Calculated properties

With DFT-LDA, we obtain for cubic aluminum nitride(1 1 0) (#216) (13.8 Å film) an ionization potential of 5.86 eV. As measured, AlN (P63mc) has an ionisation energy of 9.5 eV (air-exposed epitaxial film, unchanged after sputter and anneal, synchrotron ARUPS).